Calculated properties

Compound & Symmetry & System & Method & Result \\
\hline
KAgBr2 & P-3m1 & - & r2SCAN meta-GGA & average electron effective mass 0.32 m_0 \\
Sc2TaNbO8 & P2 & +2.25% shear strain between [010] and [100] & HSE06 hybrid DFT & theoretical minimum direct energy gap 5.254 eV \\
SnSi5C6 & Cm & -1.2% biaxial strain in the (001) plane & MACE-MPA-0 (machine-learned potential) & mean atomic volume 11.3 Å³ per atom \\
PbIn₂ZrO₆ & R32, No. 155 & - & r2SCAN meta-GGA & formation enthalpy -2.04 eV/atom \\